Within r2SCAN, a Ta_Ir center in Cu3Au-type NbIr3 (sublattice concentration 1/24) is found to have a lattice parameter along the a axis of 3.911 angstrom, an avg. dopant–NN distance (12 neighbors) of 2.790 angstrom and an atomic volume change ΔΩ/Ω_0 of 0.913 %.
Within HSE06, orthorhombic ordered Ge0.25Si0.75(100) surface (#59) (slab thickness 9.7 Å, H-passivated) is found to have an electron affinity of 3.31 eV.
Within PBEsol, rhombohedral Fe-Co compound Fe3Co4 (#160) is found to have a lattice parameter along the a axis of 3.944 angstrom and a c of 16.90 angstrom.
The (010) surface of orthorhombic CoSe2 (Pnnm) (8.6 Å film) was studied in PBEsol, where its surface energy γ equals 0.61 J/m².
Pb substituting for Pt in fluorite-type PtSn2 (Fm-3m) (1 in 8) was studied in r²SCAN+SOC (remark: doubtful), where its density of electronic states g(E) within roughly 0.4 eV on either side of the Fermi level equals 0.457 states/eV per atom.
Ni4In2SnBi5 (P-42m) was studied in PET-OMat-S (machine-learned potential), where its Hill shear modulus equals 16.22 GPa, its Young's modulus (Voigt–Reuss–Hill average) equals 45.20 GPa, its maximum zone-centre phonon frequency ω_max of the modelled cell equals 142.2 cm^-1, its mixing enthalpy with respect to P42/mcm Ni2InSn3 and P42/mcm Ni2InBi3 equals 19.64 meV per atom, its ν (Hill average) equals 0.393 and its longitudinal sound velocity v_l (polycrystalline) equals 3.071 km s⁻¹.
Within r2SCAN, the (100) surface of Cd2ZnSeTe2 (Cmc21) (6.6 Å film) is found to have an ionization potential of 5.77 eV.
TaNb3C2 (Pmn21) was studied in PBEsol, where its density of electronic states g(E) within roughly 0.4 eV on either side of the Fermi level equals 0.417 states/eV per atom.
Within SevenNet-0 (machine-learned potential), Hf substituting for Ca in CaAg2Sn (Pmmn) (1 in 8) is found to have a substitution energy of 1.06 eV.
A Nb_Al center (next to 1 N) in rhombohedral Al6C3N2 (#166) (sublattice concentration 1/24) was studied in PBEsol (remark: doubtful: the moment doesn't fit the electron count, so bands are partly filled on this k-mesh), where its total spin magnetic moment of the cell equals 0.748 μ_B and its highest spin magnetic moment among all atomic sites equals 0.221 μ_B.
Within SevenNet-l3i5 (machine-learned potential), the (010) surface of Ba2NiB2O6 (C2/m) (7.9 Å film) is found to have a surface energy γ of 0.75 J/m².
Within HSE06, orthorhombic Sc4SnSe2S (#74) is found to have a density of electronic states g(E) within roughly 0.4 eV on either side of the Fermi level of 0.350 states/eV per atom and a mixing enthalpy with respect to Cmmm Sc4SnSe3 and Cmmm Sc4SnS3 of 19.47 meV per atom.
A Zn_In center in cubic La6In2NO (#225) (sublattice concentration 1/8) was studied in r²SCAN+SOC, where its density of electronic states g(E) within roughly 0.4 eV on either side of the Fermi level equals 0.553 states/eV per atom.
Rb2NaP (P63/mmc) was studied in r2SCAN, where its computed direct band gap equals 0.653 eV.
Within PET-MAD-S 1.6+D3(BJ) (machine-learned potential), Cd3Zn2S2Te3 (R3m) is found to have a volume of 27.9 A^3/atom.
An O_i (q = 0) center in rhombohedral SnB2TiO6 (#148) (relative to the pure elements, supercell of 40 atoms) was studied in MACE-MPA-0 (machine-learned potential), where its ΔE_f equals -0.41 eV.
orthorhombic Ta3MoAsP3 (#38) was studied in SevenNet-l3i5 (machine-learned potential), where its bulk modulus K equals 210 GPa.
orthorhombic radium silver tin selenide (RaAg2SnSe4) (#23) was studied in r2SCAN, where its formation energy per atom equals -0.86 eV/atom.
Within r2SCAN, a Va_Cu (q = 0) center in tetragonal Ba-Cu-Ga compound BaCuGa3 (#107) (relative to the pure elements, supercell of 25 atoms) is found to have a ΔE_f of 0.76 eV.
monoclinic gallium aluminum selenide (GaAlSe3) (#12) was studied in PBEsol+D3(BJ) (remark: doubtful: it includes the strain energy of another functional's geometry), where its formation energy per atom equals -0.55 eV/atom.
Within r2SCAN, orthorhombic CdSiN2 (#33) is found to have a volume of 11.9 A^3/atom.
A Zn_Nb center (12-fold site) in tetragonal niobium telluride (Nb5Te4) (#87) (sublattice concentration 1/25) was studied in r2SCAN, where its lattice parameter along the a axis equals 10.36 angstrom, its c equals 3.984 angstrom and its atomic volume change ΔΩ/Ω_0 equals 7.182 %.
Within r2SCAN, the (100) facet of orthorhombic magnesium mercury selenide (MgHg2Se3) (#44) (film 6.5 angstroms in thickness) is found to have a surface energy γ of 0.32 J/m².
The (11-20) facet of trigonal barium yttrium platinum phosphide (BaYPt2P2) (#164) (film 6.2 angstroms in thickness) was studied in HSE06 (remark: doubtful: it includes the strain energy of another functional's geometry), where its surface energy γ equals 1.18 J/m².
monoclinic InGeTe3(010) surface (#11) (film 10.6 angstroms in thickness) was studied in LDA, where its work function Φ equals 5.20 eV.
A Va_Se (q = 0) center (4-fold site) in rhombohedral scandium zirconium selenide (ScZr4Se8) (#166) (supercell size: 26 atoms) was studied in HSE06, where its density of electronic states g(E) within roughly 0.4 eV on either side of the Fermi level equals 0.337 states/eV per atom.
hexagonal Sc2CS (#194) was studied in r²SCAN+rVV10, where its computed VBM–CBM gap equals 0.00 eV.
Within PBEsol, a N_i (q = 0) center in tetragonal zirconium nitride (Zr4N3) (#139) (35-atom cell, N-rich growth conditions) is found to have a ΔE_f of -4.06 eV.
A Mn_Ir center (site 2 of 2) in hexagonal Ru-Ir compound Ru3Ir2 (#187) (doped with 8.33% manganese) was studied in HSE06, where its density of electronic states g(E) within roughly 0.4 eV on either side of the Fermi level equals 0.672 states/eV per atom.
A P_Mn (q = 0) center in tetragonal barium manganese rhodium phosphide (BaMnRhP2) (#119) (relative to the pure elements, supercell of 25 atoms) was studied in PBEsol, where its ΔE_f equals 2.03 eV.
monoclinic KRb3Te2Br8I4 (#6) was studied in r2SCAN, where its hole effective mass m_h* harmonically averaged over directions equals 1.199 m0 and its mixing enthalpy with respect to C2/m K2TeBr4I2 and C2/m Rb2TeBr4I2 equals 1.057 meV per atom.
The (11-20) facet of rhombohedral manganese gold nitride (Mn2AuN) (#166) (film 4.3 angstroms in thickness) was studied in PBEsol (remark: doubtful), where its average nearest-neighbor distance equals 2.094 angstrom, its height difference between the highest and lowest nuclei in the film equals 2.912 angstrom and its shortest interatomic distance equals 1.871 angstrom.